Computed values

[HSE06] wolframite-type NiMoO4 (P2/c) (remark: not the ground state): minimum first-shell distance around Ni = 2.042 Å, first-shell Ni bond distance (max.) = 2.111 Å
[PBEsol] B19′ NiTi: minimum first-shell distance around Ni = 2.511 Å, first-shell Ni bond distance (max.) = 2.883 Å